{"formula": "HgZn4SeTe4", "sg": "R3m", "case": "(11-20) surface, 8.6 Å film", "xc": "r²SCAN+SOC", "remark": "doubtful: it includes the strain energy of another functional's geometry", "surface energy σ [J/m2]": 0.23}